interstitial H atom in the vicinity of the a-Al2O3/a-InGaZnO4 interface, 4.7 Å inside a-InGaZnO4 from interface 1, coordinated by 1 O (q = +1) or by 1 In and 1 Zn (q = -1) / HISS (remark: one site in one model; shallow levels aren't counted; includes a wider rearrangement of the stack) / thermodynamically stable charge state for all Fermi levels in the gap of amorphous InGaZnO4: 1 e